When H2 adsorbed on a full inhibitor layer of (diethylamino)trimethylsilane (bound by SiMe3(NEt2) + H* → SiC3H9* + C4H11N; 0.7 per nm²) on methylated amorphous SiO2 (a model of SiOCH), with 2.8 Si-CH3 and 1.4 OH per nm² (1.45 nm² cell) is calculated with transition-state theory on HSE06-D3(BJ)//r2SCAN+rVV10 (remark: r2SCAN+rVV10 missed its lab check on layers' densities and losses; one patch of a glass that a learned potential made; the slab may have a lower form), the Arrhenius activation energy of molecular desorption (250 °C) is 0.00 eV, the log10 of the rate constant of molecular desorption in s⁻¹ (150 °C) is 12.7, the log10 of the rate constant of molecular desorption in s⁻¹ (250 °C) is 12.7, the log10 of the rate constant of molecular desorption in s⁻¹ (350 °C) is 12.7 and the log10 of the rate constant of molecular desorption in s⁻¹ (450 °C) is 12.7.
When tetraisopropoxohafnium adsorbed on a full inhibitor layer of butanethiol (bound by BuSH → C4H9S* + ½ H2; 5.7 per nm²), less one molecule per cell, on pristine Ru(0001) (in-plane cell area 1.57 nm²) is calculated with transition-state theory on rev-vdW-DF2//r2SCAN+rVV10 (remark: not checked against measurements; with estimated vibrations), the Arrhenius activation energy of molecular desorption (250 °C) is 0.74 eV, the log10 of the rate constant of molecular desorption in s⁻¹ (150 °C) is 11.1 and the log10 of the rate constant of molecular desorption in s⁻¹ (250 °C) is 12.8.
When MoO2Cl2 adsorbed on a full inhibitor layer of butylphosphonic acid (bound by BuPO3H2 → PC4H10O3* + ½ H2; 5.9 per nm²) on pristine Mo(110) (in-plane cell area 1.54 nm²) is calculated with transition-state theory on r2SCAN+rVV10 (remark: not checked against measurements; the adsorbed precursor is ionized, so this holds only at about one per cell; with estimated vibrations), the Arrhenius activation energy of molecular desorption (400 °C) is 0.61 eV, the log10 of the prefactor of molecular desorption in s⁻¹ (400 °C) is 16.4, the log10 of the rate constant of molecular desorption in s⁻¹ (250 °C) is 10.5, the log10 of the rate constant of molecular desorption in s⁻¹ (400 °C) is 11.9 and the log10 of the rate constant of molecular desorption in s⁻¹ (550 °C) is 12.7.
When MoCl5 adsorbed on a full inhibitor layer of 1,3-dimethylimidazol-2-ylidene (bound by IMe → C5H7N2* + ½ H2; 3.4 per nm²), less one molecule per cell, on pristine W(110) (in-plane cell area 1.48 nm²) is calculated with transition-state theory on r2SCAN+rVV10 (remark: not checked against measurements; with estimated vibrations), the Arrhenius activation energy of molecular desorption (400 °C) is 4.57 eV, the log10 of the prefactor of molecular desorption in s⁻¹ (400 °C) is 18.7, the log10 of the rate constant of molecular desorption in s⁻¹ (250 °C) is -25.4, the log10 of the rate constant of molecular desorption in s⁻¹ (400 °C) is -15.5 and the log10 of the rate constant of molecular desorption in s⁻¹ (550 °C) is -9.3.
We ran transition-state theory on HSE06-D3(BJ)//r2SCAN+rVV10 on tricarbonyl(trimethylenemethane)ruthenium adsorbed on a full inhibitor layer of butanoic acid (bound by nPrCOOH + NH2* → C4H7O2* + NH3; 4.3 per nm²), less one molecule per cell, on amorphous Si$_{3}$N$_{4}$, surface groups: 4.3 NH$_{2}$/nm² + 4.3 NH/nm² (in-plane cell area 1.16 nm²) (remark: not checked against measurements; one patch of a glass that a learned potential made; the slab has a lower form; with estimated vibrations) and found that its Arrhenius activation energy of molecular desorption (250 °C) is 0.50 eV, its log10 of the rate constant of molecular desorption in s⁻¹ (150 °C) is 11.6 and its log10 of the rate constant of molecular desorption in s⁻¹ (250 °C) is 12.8.
When bis(dimethylamino)dimethylsilane adsorbed on pristine Co(0001) (in-plane cell area 0.84 nm²) is calculated with transition-state theory on rev-vdW-DF2//r2SCAN+rVV10 (remark: this method missed its lab check on desorption; crowded by its periodic images), the Arrhenius activation energy of molecular desorption (250 °C) is 1.02 eV, the log10 of the rate constant of molecular desorption in s⁻¹ (150 °C) is 8.1, the log10 of the rate constant of molecular desorption in s⁻¹ (250 °C) is 10.5, the log10 of the rate constant of molecular desorption in s⁻¹ (350 °C) is 12.0 and the log10 of the rate constant of molecular desorption in s⁻¹ (450 °C) is 13.1.
We ran transition-state theory on ωB97M-V//r2SCAN+rVV10 on (cyclopentadienyl)tris(dimethylamido)hafnium adsorbed on a full inhibitor layer of aniline (bound by aniline + OH* → C6H6N* + H2O; 4.2 per nm²), less one molecule per cell, on amorphous HfO$_{2}$ surface with an OH density of 6.7 nm⁻² (in-plane cell area 1.19 nm²) (remark: not checked against measurements; one patch of a glass that a learned potential made; with estimated vibrations) and found that its Arrhenius activation energy of molecular desorption (250 °C) is 0.83 eV, its log10 of the rate constant of molecular desorption in s⁻¹ (150 °C) is 9.3, its log10 of the rate constant of molecular desorption in s⁻¹ (250 °C) is 11.2 and its log10 of the rate constant of molecular desorption in s⁻¹ (350 °C) is 12.4.
When tetrakis(dimethylamido)molybdenum adsorbed on a full inhibitor layer of bis(dimethylamino)dimethylsilane (bound by SiMe2(NMe2)2 + H* → SiC4H12N* + C2H7N; 1.8 per nm²), less one molecule per cell, on amorphous Al$_{2}$O$_{3}$ surface with an OH density of 7.2 nm⁻² (in-plane cell area 1.11 nm²) is calculated with transition-state theory on r2SCAN+rVV10 (remark: not checked against measurements; its electronic state is in doubt; one patch of a glass that a learned potential made; the slab has a lower form; with estimated vibrations), the Arrhenius activation energy of molecular desorption (250 °C) is 1.43 eV, the log10 of the prefactor of molecular desorption in s⁻¹ (250 °C) is 23.1, the log10 of the rate constant of molecular desorption in s⁻¹ (150 °C) is 6.1, the log10 of the rate constant of molecular desorption in s⁻¹ (250 °C) is 9.3 and the log10 of the rate constant of molecular desorption in s⁻¹ (350 °C) is 11.5.
We ran transition-state theory on rev-vdW-DF2//r2SCAN+rVV10 on MoOCl4 adsorbed on a full inhibitor layer of bis(dimethylamino)dimethylsilane (bound by SiMe2(NMe2)2 → SiC4H12N* + C2H6N*; 1.1 per nm²), less one molecule per cell, on pristine TiN(100) (in-plane cell area 1.78 nm²) (remark: not checked against measurements; its electronic state is in doubt; with estimated vibrations) and found that its Arrhenius activation energy of molecular desorption (400 °C) is 5.37 eV, its log10 of the rate constant of molecular desorption in s⁻¹ (250 °C) is -32.9, its log10 of the rate constant of molecular desorption in s⁻¹ (400 °C) is -21.3 and its log10 of the rate constant of molecular desorption in s⁻¹ (550 °C) is -14.0.
When MoO2Cl2 adsorbed on amorphous InGaZnO$_{4}$ surface with an OH density of 6.9 nm⁻² (in-plane cell area 1.16 nm²) is calculated with transition-state theory on optB88-vdW//r2SCAN+rVV10 (remark: not checked against measurements; one patch of a glass that a learned potential made; the adsorbed molecule has a nearly broken bond; the slab has a lower form), the Arrhenius activation energy of molecular desorption (250 °C) is 1.75 eV, the log10 of the rate constant of molecular desorption in s⁻¹ (150 °C) is -1.5, the log10 of the rate constant of molecular desorption in s⁻¹ (250 °C) is 2.5, the log10 of the rate constant of molecular desorption in s⁻¹ (350 °C) is 5.2 and the log10 of the rate constant of molecular desorption in s⁻¹ (450 °C) is 7.1.
We ran transition-state theory on optB88-vdW//r2SCAN+rVV10 on pivalic acid adsorbed on pristine Cu(111) (in-plane cell area 0.88 nm²) (remark: not checked against measurements) and found that its Arrhenius activation energy of molecular desorption (250 °C) is 0.62 eV, its log10 of the rate constant of molecular desorption in s⁻¹ (150 °C) is 9.5, its log10 of the rate constant of molecular desorption in s⁻¹ (250 °C) is 10.9, its log10 of the rate constant of molecular desorption in s⁻¹ (350 °C) is 11.8 and its log10 of the rate constant of molecular desorption in s⁻¹ (450 °C) is 12.5.